* V_O near the a-HfO₂/1L-WSe₂ interface, interface 2, depth 2.0 Å into a-HfO₂, 3 hafnium neighbors: r²SCAN+rVV10 (remark: one site in one model; shallow levels aren't counted; the defect moves or rebonds away from this site; a lower structure may be missing) energetically favoured charge state with the Fermi level at the valence-band maximum of single-layer WSe₂ 2 e, ground-state defect charge q with εF at the monolayer WSe₂ conduction-band minimum 0.00 e